Calculated properties

According to a mean-field microkinetic model on rev-vdW-DF2 (worse than guessing on published processes), thermal atomic layer deposition of platinum on Pt(111) from platinum acetylacetonate (Pt(acac)2) and NH<sub>3</sub> (doses: 10 Pa for 2 s then 100 Pa for 10 s, with 5 s purges, acac: acetylacetonate) (remark: this model missed its lab check; the model has no sink for the precursor's carbon, so any that stays limits growth; no growth of Pt, with solid C favoured; that may be false, as this functional puts deposition too far uphill) has a net number of Pt atoms deposited per unit area per cycle at 100 °C of 0.00 atoms/nm² and a net number of Pt atoms deposited per unit area per cycle at 200 °C of 0.0056 atoms/nm².